First-principles data

Q: What does r2SCAN+rVV10 give for K2NbVN4 (space group Pmma)?
A: The calculated minimum direct energy gap is 0.15 eV.

Task: estimate the PBE0 result for BaBeNH (space group Pmc21).
Answer: calculated minimum direct energy gap 1.70 eV and volumetric mass density 4.21 g/cm³

Task: estimate the HSE06 result for PtBrCl (space group Cm).
Answer: calculated minimum direct energy gap 2.78 eV

Task: estimate the HSE06 result for CsSnBr3 (space group Pna21).
Answer: calculated minimum direct energy gap 1.21 eV

Task: estimate the HSE06 result for YBiTe3 (space group R-3m).
Answer: calculated minimum direct energy gap 1.43 eV

Q: What does HSE06 give for BiF3 (space group Pnma)?
A: The calculated minimum direct energy gap is 6.93 eV.

Q: What does HSEsol give for RbZnAs (space group P63/mmc)?
A: The calculated minimum direct energy gap is 1.00 eV, the volumetric mass density is 4.51 g/cm³ and the E_hull (compound itself excluded from the hull) is -73 meV/atom.

Task: estimate the HSE06 result for Li4TiO4 (space group P-421c).
Answer: calculated minimum direct energy gap 6.49 eV

Q: What does HSE06 give for Y2O2(CN2) (space group P-3m1)?
A: The calculated minimum direct energy gap is 5.23 eV.

Q: What does HSE06 give for LiCuO2 (space group C2/m)?
A: The calculated minimum direct energy gap is 2.89 eV and the volumetric mass density is 4.54 g/cm³.

Task: estimate the HSE06 result for TlAs (space group P212121).
Answer: calculated minimum direct energy gap 0.53 eV

Task: estimate the HSE06 result for ordered La2SnBr0.5Cl1.5 (space group P-3m1).
Answer: calculated minimum direct energy gap 0.62 eV